Task: estimate the harmonic transition-state theory on RPBE//rev-vdW-DF2 result for the loss of one H atom from adsorbed NH3 to the Ir(211) surface, leaving NH2* and H*, at a fluorine precoverage of 14.6 atoms per nm² (1.09 nm² cell) (remark: the layer has a lower arrangement that the search missed; the barrier may be too high, as the path starts above the reactants' lowest state; the surface itself rearranges; the layer rearranges into a higher form than its reference, and a lower one may exist).
Answer: log10 of the forward rate constant in s⁻¹ (200 °C) -24.6, log10 of the forward rate constant in s⁻¹ (300 °C) -18.0, log10 of the forward rate constant in s⁻¹ (400 °C) -13.4 and log10 of the reaction probability per collision from the gas (300 °C, if the layer doesn't block it) -17.0

Task: estimate the harmonic transition-state theory on rev-vdW-DF2 result for the elementary step Ru(CO)5* + * → Ru(CO)4* + CO* on Ru(0001) (remark: this method missed its lab check on barriers; a ligand is bound by another atom than usual; it probably has a faster way to split).
Answer: log10 of the forward rate constant in s⁻¹ (200 °C) 12.5, log10 of the forward rate constant in s⁻¹ (300 °C) 12.6 and log10 of the forward rate constant in s⁻¹ (400 °C) 12.6

Task: estimate the harmonic transition-state theory on rev-vdW-DF2 result for the reaction RhCp(CO)2* → Rh(cyclo[CCHCHCHCH])(CO)2* + H* on Rh(211) precovered with 7.9 NH per nm² (1.78 nm² cell) (remark: this method missed its lab check on clean surfaces' barriers; an adsorbate's ring lies on the surface, and has nearly left its metal; the barrier may be too low, as DFT didn't follow the whole path; DFT didn't follow the whole path; the saddle is mainly another motion than the bond's breaking; may be too fast, as any rise to the separated fragments isn't counted).
Answer: log10 of the forward rate constant in s⁻¹ (200 °C) 3.2, log10 of the forward rate constant in s⁻¹ (300 °C) 4.8 and log10 of the forward rate constant in s⁻¹ (400 °C) 6.0